Calculated properties

HSE06 gives Ni2La2O3N (Fmmm, orthorhombic) (remark: doubtful: the cell and its end members may not have kept one structure) an energy relative to the composition-weighted average of LaNiO2 and LaNiN2 in their P4/mmm forms of -44.69 meV atom⁻¹.